formula  space group  case  method  remark  result
InAl5AsSb5  P3m1  at 6 GPa  r2SCAN  -  lowest optical phonon at the zone centre (negative if imaginary) 29.59 cm⁻¹
Sr₂CoZnO₂Se₂  P3m1  -1.5% uniaxial strain along [11-20], other dimensions held  r2SCAN  not the ground state  lowest optical phonon at the zone centre (negative if imaginary) 59.24 cm⁻¹
Ca₃PBrI₂  Pm  -  MACE-MPA-0+D3(BJ) (machine-learned potential)  -  lowest optical phonon at the zone centre (negative if imaginary) -26.35 cm⁻¹
MgTaCo₂  P4/mmm  -  HSE06  doubtful  lowest optical phonon at the zone centre (negative if imaginary) 161.9 cm⁻¹
ordered Hg₀.₅Zn₀.₅Se  P4̄m2  -  PBEsol  -  lowest optical phonon at the zone centre (negative if imaginary) 34.01 cm⁻¹; mean lattice thermal conductivity at 300 K 2.476 W/(m K); lattice thermal conductivity across the c axis at 300 K 2.774 W/(m K); lattice thermal conductivity along the c axis at 300 K 1.880 W/(m K); mean lattice thermal conductivity at 300 K with a single isotope of each element 2.498 W/(m K)
foordite tin niobate  -  -  PET-OMAD-S (machine-learned potential)  -  lowest optical phonon at the zone centre (negative if imaginary) 61.82 cm⁻¹
RbZnAs  P63/mmc  -  GAM  -  lowest optical phonon at the zone centre (negative if imaginary) 35.21 cm⁻¹
Tl₃GaP₄  Pm  -  SevenNet-0 (machine-learned potential)  -  lowest optical phonon at the zone centre (negative if imaginary) 48.91 cm⁻¹
Ta₂GaC  R3m  -  rev-vdW-DF2  -  lowest optical phonon at the zone centre (negative if imaginary) 97.47 cm⁻¹
V₃Pb  Cmcm  -  PBEsol  -  lowest optical phonon at the zone centre (negative if imaginary) -165.5 cm⁻¹
HfSi₃C₄  P4̄m2  -  PBEsol  -  lowest optical phonon at the zone centre (negative if imaginary) 118.3 cm⁻¹
ordered Sc₀.₅In₀.₅N  R3̄m  -  PET-OMAD-S (machine-learned potential)  -  lowest optical phonon at the zone centre (negative if imaginary) 102.8 cm⁻¹
Sc₆O  P3̄1m  -  HSE06  -  lowest optical phonon at the zone centre (negative if imaginary) 143.0 cm⁻¹
MnVF₆  R3̄  -  PET-OMat-S (machine-learned potential)  -  lowest optical phonon at the zone centre (negative if imaginary) 65.09 cm⁻¹
lanthanum orthotantalate (LaTaO₄)  Cmc2₁  +3% biaxial strain in the (100) plane, other dimensions held  r2SCAN  -  lowest optical phonon at the zone centre (negative if imaginary) 57.82 cm⁻¹
V₃Al  P4/mmm  -  HSE06  -  lowest optical phonon at the zone centre (negative if imaginary) 172.1 cm⁻¹